vertical heterostructure of one PtSe2 monolayer on one polar α-In2Se3-type In2Te3 monolayer, 2×2 PtSe2 on the octahedral side of a √3×√3 polar layer strained to match, 30° twist, P away from PtSe2
functional: rev-vdW-DF2
remark: not checked against measurements
conduction band offset (PtSe2's edge minus the polar layer's): 0.556 eV
conduction band edge of PtSe2 relative to the vacuum below the polar layer: -3.606 eV